| compound | space group | system | theory | remark | result |
|---|---|---|---|---|---|
| InGaZnO4 in the amorphous phase | - | O atom (neighbours Ga at 1.76 Å (which has 4 O), In at 1.99 Å (4 O); 3.55 Å from the defect) at an O vacancy holding one H (charge -1; as H on metal; the missing O was bonded to 2 In and 1 Zn; nearest metals In at 1.9 Å, Zn at 2.2 Å, In at 2.2 Å, Ga at 3.3 Å and Ga at 3.6 Å) | HSE06 ΔSCF on r2SCAN geometries | not checked against measurements; a learned potential made the glass; it may ionize in a larger cell; metals trap two of the electrons, and in HSE06 such forms are almost never as stable as charge +1; includes a lasting rearrangement of the glass; without the cell's charged background, about 0.2 eV higher per unit of positive charge | core-level O 1s binding-energy shift (relative to its element's mean in the defect-free film) -0.95 eV |
| wurtzite ZnO | P63mc | Mg on Zn's site next to interstitial Li, charge +1, atom: O with 1 Li at 1.93 Å, 1 Mg at 2.00 Å and 3 Zn at 2.03 to 2.06 Å, 1.9 Å from the defect | r2SCAN ΔSCF | such values missed their lab check | core-level O 1s binding-energy shift (relative to the perfect crystal) 0.55 eV; initial-state part of the O 1s shift (relative to the perfect crystal) 0.39 eV; final-state (screening) part of the O 1s shift (relative to the perfect crystal) 0.16 eV |
| Si(001) with an overlayer of SiO2 (model 4) | - | O atom (bonded to 2 Si at 1.60 Å with an angle of 148°; 3.4 Å from the defect's centre; 6.6 Å into the amorphous SiO2 from the interface) at a Si dangling bond (backed by three O) (charge 0; spin moment 1 μB; 3.3 Å into the amorphous SiO2 from the interface) in a stack | r2SCAN ΔSCF on HSE06 geometries | atoms' shifts narrowly missed their lab check; one small model of the interface; the mean of any spin-split line | core-level O 1s binding-energy shift (relative to the mean line inside the amorphous SiO2 without the defect) -0.10 eV |
| 4H-SiC | P6_3mc, #186 | complex of the oxygen interstitial and carbon-site oxygen, 4H polytype, charge +2, on the C site with 4 Si at 1.88 to 1.90 Å, atom: O with 1 C at 1.46 Å and 1 Si at 1.60 Å, part of the defect | PBEsol ΔSCF on r2SCAN geometries | such values missed their lab check | core-level O 1s binding-energy shift (relative to O on C's site at charge +2) -0.68 eV |
| Ga-Zn-O in the amorphous phase (Ga:Zn at. ratio 1:2) | - | O atom (of a hydroxyl; neighbours Zn at 2.03 Å (which has 4 O), Zn at 2.12 Å (4 O), Zn at 2.13 Å (4 O); H at 0.972 Å; 0.97 Å from the defect) at interstitial H (charge +1; as a hydroxyl; nearest metals Zn at 2.5 Å, Zn at 2.5 Å, Zn at 2.5 Å, Zn at 2.9 Å and Ga at 2.9 Å) | r2SCAN ΔSCF | a learned potential made the glass; without the cell's charged background, about 0.2 eV higher per unit of positive charge | core-level O 1s binding-energy shift (relative to its element's mean in the defect-free film) 1.64 eV |
| dehydrated amorphous SiO2 with strained, exposed Si sites and 1.4 free OH/nm² | - | O atom (bonded to H and C; donating an H bond to O) of intact adsorbed CF3COOH, 0.69 nm⁻² coverage | r2SCAN ΔSCF on r2SCAN+rVV10 geometries | not checked against measurements; one small patch, and a learned potential made the glass; the surface is metastable, as it has a lower form; at best metastable, as a reacted form is lower; less sure, as electrons probably drifted into a level that the hole pulls down | core-level O 1s binding-energy shift (relative to O bonded to H and C in gaseous CF3COOH) -0.25 eV; final-state (screening) part of the O 1s shift (relative to O bonded to H and C in gaseous CF3COOH) -1.40 eV |
| monoclinic HfO2 | - | hafnium-site beryllium, charge -2, atom: O with 1 Be at 1.53 Å and 2 Hf at 2.05 to 2.11 Å, 1.5 Å from the defect | PBEsol ΔSCF on r2SCAN geometries | such values missed their lab check | core-level O 1s binding-energy shift (relative to the same site in the perfect crystal) -0.26 eV; core-level O 1s binding-energy shift (relative to the mean over O's sites in the perfect crystal) -0.50 eV |
| amorphous multicomponent oxide with In, Ga and Zn cations in a mole ratio of 1:1:4 | - | O atom (neighbours Zn at 1.92 Å (which has 4 O), Zn at 1.95 Å (4 O), In at 2.15 Å (6 O); 2.3 Å from the defect) at an O vacancy (charge +2; the missing O was bonded to 2 In, 1 Ga and 1 Zn; nearest metals In at 1.9 Å, Zn at 2.0 Å, Ga at 2.4 Å, In at 2.6 Å and Zn at 3.2 Å) | r2SCAN ΔSCF | not checked against measurements; a learned potential made the glass; without the cell's charged background, about 0.2 eV higher per unit of positive charge | core-level O 1s binding-energy shift (relative to its element's mean in the defect-free film) -0.06 eV |
| β-Ga2O3 | - | oxygen-site carbon, charge +4, on the O site with 3 Ga at 1.84 to 1.94 Å, atom: O with 1 C at 1.28 Å and 1 Ga at 2.17 Å, 1.3 Å from the defect | PBEsol ΔSCF on r2SCAN geometries | such values missed their lab check | core-level O 1s binding-energy shift (relative to the same site in the perfect crystal) 2.88 eV; core-level O 1s binding-energy shift (relative to the mean over O's sites in the perfect crystal) 2.99 eV |
| amorphous Al2O3 between Mo(110) electrodes with 6.2 more O per nm² | - | O atom (bonded to 2 Al at 1.75 to 1.83 Å and 1 Mo at 2.17 Å; bonded to the added Mo; 3.7 Å into the amorphous Al2O3 from the electrode's outer plane) at Mo on Al's site (1.9 Å into the amorphous Al2O3 from the electrode's outer plane) in a stack | r2SCAN ΔSCF | atoms' shifts narrowly missed their lab check; one small model of the interface; the stack has a lower, rebuilt form; includes a wider rearrangement of the stack | core-level O 1s binding-energy shift (relative to the same atom without the defect) -1.15 eV |
| orthorhombic Hf0.5Zr0.5O2(100) on amorphous SiO2 | - | O atom (bonded to 1 H at 0.97 Å, 1 Hf at 2.08 Å and 1 Zr at 2.20 Å; bonded to the added H; 3.2 Å into the orthorhombic Hf0.5Zr0.5O2 from the interface) at interstitial H (charge +1; 2.2 Å into the orthorhombic Hf0.5Zr0.5O2 from the interface) in a stack | r2SCAN ΔSCF on HSE06 geometries | atoms' shifts narrowly missed their lab check; one small model of the interface; the alloy is an ordered stand-in | core-level O 1s binding-energy shift (relative to the mean line inside the orthorhombic Hf0.5Zr0.5O2 without the defect) 1.44 eV |
| In-Ga-O in the amorphous phase (In:Ga at. ratio 1:5) | - | O atom (of a hydroxyl; neighbours Ga at 1.88 Å (which has 4 O), In at 2.14 Å (6 O); H at 0.973 Å; 0.97 Å from the defect) at interstitial H (charge +1; as a hydroxyl; nearest metals Ga at 2.4 Å, Ga at 2.6 Å, In at 2.7 Å, Ga at 2.9 Å and Ga at 3.6 Å) | r2SCAN ΔSCF | a learned potential made the glass; without the cell's charged background, about 0.2 eV higher per unit of positive charge | core-level O 1s binding-energy shift (relative to its element's mean in the defect-free film) 1.59 eV |
| amorphous HfO2 film on amorphous In2O3 | - | O atom (bonded to 3 In at 2.05 to 2.12 Å; 4.1 Å into the amorphous In2O3 from the interface) in a stack | r2SCAN ΔSCF on HSE06 geometries | atoms' shifts narrowly missed their lab check; one small model of the interface | core-level O 1s binding-energy shift (relative to the mean line inside the amorphous In2O3) -0.80 eV |
| In-Ga-O in the amorphous phase (In:Ga at. ratio 1:1) | - | O atom (neighbours Ga at 1.86 Å (which has 3 O), Ga at 1.94 Å (5 O), In at 2.07 Å (7 O); 3.32 Å from the defect) at an O vacancy (charge 0; the missing O was bonded to 1 In and 2 Ga; nearest metals Ga at 1.6 Å, In at 1.6 Å, Ga at 2.7 Å, Ga at 3.0 Å and In at 3.2 Å) | HSE06 ΔSCF on r2SCAN geometries | not checked against measurements; a learned potential made the glass | core-level O 1s binding-energy shift (relative to its element's mean in the defect-free film) -0.94 eV |
| amorphous multicomponent oxide with In, Ga and Zn cations in a mole ratio of 2:1:2 | - | O atom (of a hydroxyl; neighbours In at 2.16 Å (which has 6 O), In at 2.31 Å (6 O); H at 0.969 Å; 0.97 Å from the defect) at interstitial H (charge +1; as a hydroxyl; nearest metals In at 2.6 Å, In at 2.7 Å, Zn at 2.7 Å, Zn at 2.8 Å and Zn at 3.0 Å) | r2SCAN ΔSCF | a learned potential made the glass; without the cell's charged background, about 0.2 eV higher per unit of positive charge | core-level O 1s binding-energy shift (relative to its element's mean in the defect-free film) 1.28 eV |
| cubic In2O3 | - | indium-site yttrium, charge 0, on the In site with 6 O at 2.13 to 2.23 Å, atom: O with 3 In at 2.16 to 2.24 Å and 1 Y at 2.20 Å, 2.2 Å from the defect | r2SCAN ΔSCF | such values missed their lab check | core-level O 1s binding-energy shift (relative to the perfect crystal) -0.09 eV; initial-state part of the O 1s shift (relative to the perfect crystal) -0.22 eV; final-state (screening) part of the O 1s shift (relative to the perfect crystal) 0.13 eV |
| amorphous Al2O3 film on amorphous In3GaZn2O8 | - | O atom (bonded to 1 Al at 1.74 Å, 1 Zn at 2.04 Å and 1 In at 2.12 Å; 2.7 Å from the defect's centre; 0.7 Å into the amorphous In3GaZn2O8 from the interface) at an O vacancy (charge +2; 2.8 Å into the amorphous In3GaZn2O8 from the interface) in a stack | PBEsol ΔSCF on HSE06 geometries | atoms' shifts narrowly missed their lab check; one small model of the interface; includes a wider rearrangement of the stack; atoms move off their sites | core-level O 1s binding-energy shift (relative to the mean line inside the amorphous In3GaZn2O8 without the defect) 0.16 eV; initial-state part of the O 1s shift (relative to the mean line inside the amorphous In3GaZn2O8 without the defect) -0.40 eV; final-state (screening) part of the O 1s shift (relative to the mean line inside the amorphous In3GaZn2O8 without the defect) 0.56 eV |
| Al2O3/In0.5Ga0.5As(110) stack | - | O atom (bonded to 3 Al at 1.75 to 1.84 Å; 4.0 Å into the amorphous Al2O3 from the interface) in a stack | HSE06 ΔSCF | atoms' shifts narrowly missed their lab check; one small model of the interface; the alloy is an ordered stand-in | core-level O 1s binding-energy shift (relative to the mean line inside the amorphous Al2O3) 0.41 eV |
| Si4O5N2/Si(001) interface | - | O atom (bonded to 2 Si at 1.62 to 1.64 Å with an angle of 123°; 0.4 Å from the defect's centre; 1.4 Å into the amorphous Si4O5N2 from the interface) at an N vacancy (charge 0; spin moment 1 μB; 1.0 Å into the amorphous Si4O5N2 from the interface) in a stack | PBEsol ΔSCF on HSE06 geometries | atoms' shifts narrowly missed their lab check; one small model of the interface; the mean of any spin-split line; atoms move off their sites | core-level O 1s binding-energy shift (relative to the same atom without the defect) 0.85 eV |
| amorphous Ga-Zn oxide (Ga:Zn = 1:1) | - | O atom (neighbours Ga at 1.86 Å (which has 5 O), Zn at 1.93 Å (4 O), Zn at 1.95 Å (5 O); 3.22 Å from the defect) at an O vacancy (charge +2; the missing O was bonded to 1 Ga and 3 Zn; nearest metals Ga at 2.5 Å, Zn at 2.6 Å, Zn at 2.7 Å, Zn at 2.8 Å and Ga at 3.6 Å) | HSE06 ΔSCF on r2SCAN geometries | not checked against measurements; a learned potential made the glass; includes a lasting rearrangement of the glass; without the cell's charged background, about 0.2 eV higher per unit of positive charge | core-level O 1s binding-energy shift (relative to its element's mean in the defect-free film) -1.06 eV |
| amorphous In-Ga-Zn oxide (In:Ga:Zn = 2:2:1) | - | O atom (neighbours In at 2.06 Å (which has 5 O), In at 2.07 Å (5 O), In at 2.09 Å (5 O); 2.73 Å from the defect) at interstitial H (charge -1; as H on metal; nearest metals Zn at 1.6 Å, In at 2.3 Å, In at 2.6 Å, Ga at 3.4 Å and In at 3.6 Å) | LAK ΔSCF on r2SCAN geometries | not checked against measurements; a learned potential made the glass; usually not the lowest form at this charge; without the cell's charged background, about 0.2 eV higher per unit of positive charge | core-level O 1s binding-energy shift (relative to its element's mean in the defect-free film) -0.28 eV |
| Ga-Zn-O in the amorphous phase (Ga:Zn at. ratio 2:1) | - | O atom (neighbours Ga at 1.83 Å (which has 5 O), Zn at 1.83 Å (4 O), Ga at 1.85 Å (4 O); 2.98 Å from the defect) at an O vacancy holding one H (charge +1; as H on metal; the missing O was bonded to 3 Ga; nearest metals Ga at 1.9 Å, Ga at 2.4 Å, Ga at 2.6 Å, Ga at 3.0 Å and Zn at 3.3 Å) | HSE06 ΔSCF on r2SCAN geometries | not checked against measurements; a learned potential made the glass; includes a lasting rearrangement of the glass; without the cell's charged background, about 0.2 eV higher per unit of positive charge | core-level O 1s binding-energy shift (relative to its element's mean in the defect-free film) -0.69 eV |
| monoclinic ZrO2(001)/amorphous SiO2 stack | - | O atom (bonded to 4 Zr at 2.15 to 2.36 Å; 5.4 Å into the monoclinic ZrO2 from the interface) in a stack | r2SCAN ΔSCF on HSE06 geometries | atoms' shifts narrowly missed their lab check; one small model of the interface | core-level O 1s binding-energy shift (relative to the mean line inside the monoclinic ZrO2) 0.25 eV |
| amorphous multicomponent oxide with In, Ga and Zn cations in a mole ratio of 4:2:3 | - | O atom (neighbours Ga at 1.89 Å (which has 5 O), In at 2.08 Å (6 O), In at 2.12 Å (6 O); 2.73 Å from the defect) at interstitial H (charge -1; as H on metal; nearest metals In at 1.7 Å, In at 2.4 Å, In at 3.1 Å, Zn at 3.3 Å and Zn at 3.6 Å) | LAK ΔSCF on r2SCAN geometries | not checked against measurements; a learned potential made the glass; usually not the lowest form at this charge; without the cell's charged background, about 0.2 eV higher per unit of positive charge | core-level O 1s binding-energy shift (relative to its element's mean in the defect-free film) -0.31 eV |
| In-Ga-O in the amorphous phase (In:Ga at. ratio 1:2) | - | O atom (of a hydroxyl; neighbours Ga at 1.92 Å (which has 5 O), Ga at 2.04 Å (5 O); H at 0.973 Å; 0.97 Å from the defect) at interstitial H (charge +1; as a hydroxyl; nearest metals Ga at 2.4 Å, Ga at 2.4 Å, Ga at 2.7 Å, Ga at 2.8 Å and Ga at 3.0 Å) | HSE06 ΔSCF on r2SCAN geometries | a learned potential made the glass; includes a lasting rearrangement of the glass; without the cell's charged background, about 0.2 eV higher per unit of positive charge | core-level O 1s binding-energy shift (relative to its element's mean in the defect-free film) 0.96 eV |
| clean Cu(111) surface | - | O atom (in CO; bonded to C) of reacted Cr(CO)6 (split into C5CrO5 (on Cu) and CO (on Cu)), 1.14 nm⁻² coverage | RPBE ΔSCF on r2SCAN+rVV10 geometries | not checked against measurements; other products may be lower | core-level O 1s binding-energy shift (relative to O bonded to C in gaseous Cr(CO)6, after adding the adsorbate-free surface's work function) -2.46 eV |
| amorphous Al2O3 film on amorphous InGaZn4O7 | - | O atom (bonded to 1 H at 0.97 Å, 1 Al at 1.88 Å and 1 Zn at 1.92 Å; bonded to the added H; 0.3 Å into the amorphous Al2O3 from the interface) at an O vacancy with added 2 H (charge +4; 0.3 Å into the amorphous InGaZn4O7 from the interface) in a stack | PBEsol ΔSCF on HSE06 geometries | atoms' shifts narrowly missed their lab check; one small model of the interface; includes a wider rearrangement of the stack; atoms move off their sites; the passivant doesn't stay bonded at the defect | core-level O 1s binding-energy shift (relative to the same atom without the defect) 2.56 eV; initial-state part of the O 1s shift (relative to the same atom without the defect) 2.42 eV; final-state (screening) part of the O 1s shift (relative to the same atom without the defect) 0.14 eV |
| monoclinic HfO2(010) between W(110) electrodes | - | O atom (bonded to 3 Hf at 2.04 to 2.12 Å; 4.3 Å into the monoclinic HfO2(010) from the electrode's outer plane) in a stack | PBEsol ΔSCF on r2SCAN geometries | atoms' shifts narrowly missed their lab check; one small model of the interface; the shift's zero is unsure by a few tenths of an eV | core-level O 1s binding-energy shift (relative to the mean line 3 to 5.5 Å from the metal in the monoclinic HfO2(010)) -0.28 eV; initial-state part of the O 1s shift (relative to the mean line 3 to 5.5 Å from the metal in the monoclinic HfO2(010)) -0.40 eV; final-state (screening) part of the O 1s shift (relative to the mean line 3 to 5.5 Å from the metal in the monoclinic HfO2(010)) 0.12 eV |